Formula & Symmetry & System & Functional & Remark & Cleavage energy [J/m2] \\
\hline
ordered Hf₀.₅Zr₀.₅S₂ & C2/m & atomically thin sheet, 2 layers & HSE06+D3 & - & 0.3 \\
HfZrS₂Se₂ & Cm & atomically thin sheet, 2 layers & rVV10 & - & 0.4 \\
LaHCl2 & R3m & sheet, 2 layers & r²SCAN+D3(BJ) & - & 0.2 \\
TaMnTe2 & P21/c & sheet, 2 layers & rVV10 & - & 0.5 \\
HfSnPtS₆ & P312 & atomically thin sheet, 2 layers & r²SCAN+rVV10+SOC & - & 0.3 \\
TiS₂ & C2/m & atomically thin sheet, 2 layers & r²SCAN+D3(BJ) & - & 0.4 \\
TlGeF2Br & P21/m & sheet, 2 layers & DFT-LDA & doubtful: differences from other cells or methods may come from unequal k-meshes, smearings or other settings & 0.3 \\
SrBiSe₂F & P4/nmm & atomically thin sheet, 2 layers & r²SCAN+D3(BJ) & - & 0.6 \\